Simulation summary

CdCu3O4 [Pm-3n, #223] by Boltzmann equation in r²SCAN+U (remark: without scattering by spins) → ratio of the best direction's lattice thermal conductivity to the worst's at 300 K by the Boltzmann equation in r2SCAN+U 1.00, lattice thermal conductivity in its worst direction at 300 K by the Boltzmann equation in r2SCAN+U 8.17 W/(m K), mean lattice thermal conductivity at 300 K by the Boltzmann equation in r2SCAN+U 8.17 W/(m K)
Sc2O3 [R-3c, #167] by r2SCAN → lattice thermal conductivity in its best direction at 300 K by the Boltzmann equation in r2SCAN 15.52 W/(m K)